First-principles data

- amorphous InGaZnO4 of low density (5.24 g/cm³), Zn atom (bonded to 4 O at 1.91 to 2.03 Å), defect-free, quenched sample 2: DFT-r2SCAN (remark: such values missed their lab check; a learned potential made the glass) ⁶⁷Zn C_Q 19.9 MHz, quadrupolar asymmetry parameter ηQ 0.09